Simulation summary

a free-standing (100)-oriented anatase TiO2 film (I41/amd, 3 cation layers thick) (bare) was studied in r2SCAN+rVV10 (remark: not checked against measurements; it may have no barrier to the lower form; these methods wrongly put other TiO2 phases below rutile; only metastable), where its energy with the rutile-structured bulk (P42/mnm) taken as zero equals 774.4 meV per cation.